Calculated properties

crystal	theory	remark	ΔE for moving the solute from its most stable bulk Mo site to the segregation site (negative = downhill) [eV]
Ta diffusion along the bcc Mo Σ5[001](210) STGB	GGA-PBEsol	the same calculation in r2SCAN missed its lab check; may depend on the cell's width	-0.13